First-principles data

Within PBEsol ΔSCF on r2SCAN+rVV10 geometries, a surface Hf atom (bonded to 4 O, and to N of the adsorbate; 0.7 Å below the adsorbate-free surface's top heavy atom) beside intact adsorbed SiMe2(NMe2)2 on bare monoclinic HfO2(001) (coverage 0.95 per nm²) (remark: its lab check passed, but had no case like this; the surface is metastable, as it has a lower form; its calibration, in a metal, may not carry over; a bond of the surface opens; less sure for a transition metal in a compound) is found to have a binding energy E_b of the hafnium 4f7/2 level with respect to the vacuum level of the surface without adsorbates (calibrated to one measured line) of 21.90 eV.